intermetallic Fe$_{3}$CoPtNi (space group P4mm) was studied in r2SCAN, where its net spin moment equals 1.99 μB per atom.
Within PBE+U, EuAu3Ge (space group P4/nmm) is found to have a net spin moment of 0.00 μB per atom.